First-principles data

GW (G0W0 from r2SCAN) run on Ba4Nb2TeO12 in R3m finished: calculated bandgap = 4.98 eV
HSE06 run on Ra2GdAmO6 in Fm-3m finished: calculated bandgap = 3.26 eV
r2SCAN run on Ti5Sn3S in P63/mcm finished: calculated bandgap = 0.00 eV
r2SCAN+U run on Sr3FeScO6 in R-3c finished: calculated bandgap = 2.39 eV
r2SCAN run on Zr6CuTe2 in P-62m finished: calculated bandgap = 0.00 eV
r2SCAN run on Sr2Mg15Al2 in R-3m finished: calculated bandgap = 0.00 eV
r2SCAN run on Sc6RhAl3 in P21/m finished: calculated bandgap = 0.00 eV
GW (G0W0 from r2SCAN) run on CoTiO3 in R-3 finished: calculated bandgap = 2.47 eV [experiment: band gap 2.2 eV]